Computed values

When the 193Ir Mössbauer spectrum of cubic MoMnIrSi (#216) is calculated with DFT-r2SCAN, the δ(Ir) relative to metallic Ir is -0.13 mm/s and the quadrupole splitting ΔEQ of Ir is 0.00 mm/s.

When the 193Ir Mössbauer spectrum of La3IrSi2 (Pnma) is calculated with DFT-r2SCAN, the δ(Ir) relative to metallic Ir is 1.24 mm/s.

When the 193Ir Mössbauer spectrum of monoclinic La8RuIr2Pd (#10) is calculated with DFT-r2SCAN, the δ(Ir) relative to metallic Ir is 3.70 mm/s.

When the 193Ir Mössbauer spectrum of CaLa3Ir (P21) is calculated with DFT-r2SCAN, the δ(Ir) relative to metallic Ir is 2.99 mm/s.

We ran DFT-r2SCAN on the 193Ir Mössbauer spectrum of tetragonal MnIrPdAl (#119) and found that its δ(Ir) relative to metallic Ir is 0.02 mm/s.

We ran DFT-r2SCAN on the 193Ir Mössbauer spectrum of BaIr2In8 (C2/m) and found that its δ(Ir) relative to metallic Ir is -0.69 mm/s.

We ran DFT-r2SCAN on the 193Ir Mössbauer spectrum of SrIrPdGaSn (P4/nmm) and found that its δ(Ir) relative to metallic Ir is -0.85 mm/s.

We ran DFT-r2SCAN on the 193Ir Mössbauer spectrum of triclinic Hf6IrN (#2) and found that its δ(Ir) relative to metallic Ir is 1.87 mm/s.